compound & symmetry & case & theory & remark & result \\
\hline
La$_6$IrO$_{12}$ & #148 & point defect $\mathrm{V_{O}}$[0] (next to 4 La), simulation box of 38 atoms & GGA-PBEsol & - & total spin magnetic moment of the cell 4 μ_B; max. atomic spin moment m$_s$ 0.972 μ_B \\
K$_3$BP$_2$ & #15 & point defect $\mathrm{V_{B}}$[0], simulation box of 24 atoms & SOGGA & - & total spin magnetic moment of the cell 1 μ_B; max. atomic spin moment m$_s$ 0.148 μ_B \\
Sc$_2$V$_2$O$_7$ & #12 & point defect $\mathrm{Mn_{Sc}}$, 1 out of 6 & GGA-PBEsol & - & total spin magnetic moment of the cell 10 μ_B; max. atomic spin moment m$_s$ 3.903 μ_B \\
BaSc$_2$O$_4$ & #141 & point defect $\mathrm{Pb_{Sc}}$, 1 out of 8 & r²SCAN & doubtful & total spin magnetic moment of the cell 0.500 μ_B; max. atomic spin moment m$_s$ 0.087 μ_B \\
HfRuCo$_2$B & #10 & point defect $\mathrm{C_{B}}$, 1 out of 6 & GGA-PBEsol & - & total spin magnetic moment of the cell 4.615 μ_B; max. atomic spin moment m$_s$ 0.441 μ_B \\
Ba$_3$NiO$_4$ & #167 & point defect $\mathrm{La_{Ba}}$, 1 out of 12 & GGA-PBEsol & - & total spin magnetic moment of the cell 7 μ_B; max. atomic spin moment m$_s$ 1.213 μ_B \\
monoclinic diarsenic tritelluride & - & point defect $\mathrm{Cr_{Te}}$ (site 3 of 3), 1 out of 18 & MS2 & doubtful: the moment doesn't fit the electron count, so bands are partly filled on this k-mesh & total spin magnetic moment of the cell 3 μ_B; max. atomic spin moment m$_s$ 3.173 μ_B \\
Rb$_2$K$_4$SbBi & #187 & point defect $\mathrm{Sr_{Rb}}$ (next to 3 Bi and 6 K), doped with 25% strontium & LDA & doubtful & total spin magnetic moment of the cell 0.000 μ_B; max. atomic spin moment m$_s$ 0.000 μ_B \\
NiB2SiO6 & R-3 & Fe substituting for Ni, 1 in 7 & r²SCAN & - & total spin magnetic moment of the cell 16 μ_B; max. atomic spin moment m$_s$ 3.603 μ_B \\
copper tetraiodomercurate & #111 & point defect $\mathrm{H_{i}}$[0], simulation box of 28 atoms & r²SCAN+D3(BJ)-ATM & - & total spin magnetic moment of the cell 1 μ_B; max. atomic spin moment m$_s$ 0.199 μ_B \\
Cs$_2$CaCl$_2$I$_2$ & #139 & point defect $\mathrm{Te_{I}}$, 1 out of 10 & TM & - & total spin magnetic moment of the cell 1 μ_B; max. atomic spin moment m$_s$ 0.448 μ_B \\
ordered AlTe$_{0.25}$Se$_{0.5}$S$_{0.25}$ & #156 & point defect $\mathrm{Bi_{S}}$, 1 out of 4 & r²SCAN+rVV10 & - & total spin magnetic moment of the cell 0.936 μ_B; max. atomic spin moment m$_s$ 0.288 μ_B \\
Sr$_3$Bi$_2$Se$_6$ & #166 & point defect $\mathrm{V_{Se}}$[0] (next to 6 Sr), simulation box of 33 atoms & r²SCAN+D3(BJ) & doubtful & total spin magnetic moment of the cell 0.249 μ_B; max. atomic spin moment m$_s$ 0.011 μ_B \\
magnesium boronitride & #176 & point defect $\mathrm{B_{N}}$[0], simulation box of 28 atoms & GGA-PBEsol & - & total spin magnetic moment of the cell 1.999 μ_B; max. atomic spin moment m$_s$ 0.494 μ_B \\
HfGe3Si2N8 & C2/m & C substituting for N (next to 1 Ge, 1 Hf and 2 Si), 1 in 16 & MN15-L & - & total spin magnetic moment of the cell 1 μ_B; max. atomic spin moment m$_s$ 0.365 μ_B \\
KNaHg2Br6 & R-3 & neutral Hg vacancy, 40-atom cell & GGA-PBEsol & - & total spin magnetic moment of the cell 2 μ_B; max. atomic spin moment m$_s$ 0.148 μ_B \\
Mg2InCr3S8 & R-3m & Ag substituting for Mg, 1 in 4 & SCAN & not the ground state & total spin magnetic moment of the cell 17 μ_B; max. atomic spin moment m$_s$ 2.980 μ_B \\
CoAsO$_4$ & #30 & point defect $\mathrm{Ni_{Co}}$, 1 out of 4 & r²SCAN & - & total spin magnetic moment of the cell 1 μ_B; max. atomic spin moment m$_s$ 1.088 μ_B \\
rhombohedral BiFeO3 & R3c & Au substituting for Bi, 1 in 8 & BEEF-vdW & - & total spin magnetic moment of the cell 0.002 μ_B; max. atomic spin moment m$_s$ 3.718 μ_B \\
2H-ScCuO$_2$ & - & point defect $\mathrm{Cr_{Sc}}$, doped with 25% chromium & TASK & - & total spin magnetic moment of the cell 2.992 μ_B; max. atomic spin moment m$_s$ 3.210 μ_B \\
Ga$_3$VO$_7$ & #160 & point defect $\mathrm{Cd_{Ga}}$, 1 out of 9 & TPSS & - & total spin magnetic moment of the cell 1 μ_B; max. atomic spin moment m$_s$ 0.205 μ_B \\
2H-stannic sulfide & - & point defect $\mathrm{Bi_{Sn}}$, 1 out of 9 & r²SCAN+D3(BJ) & doubtful & total spin magnetic moment of the cell 0.924 μ_B \\
CrAl & Pnma & Co substituting for Cr (next to 8 Al and 6 Cr), 1 in 16 & GGA-PBEsol & doubtful: the moment doesn't fit the electron count, so bands are partly filled on this k-mesh & total spin magnetic moment of the cell 3.665 μ_B; max. atomic spin moment m$_s$ 1.261 μ_B \\
RbScTl$_2$Cl$_6$ & #146 & point defect $\mathrm{Zn_{Tl}}$ (site 1 of 2), doped with 25% zinc & HLE17 & - & total spin magnetic moment of the cell 1.021 μ_B; max. atomic spin moment m$_s$ 0.358 μ_B \\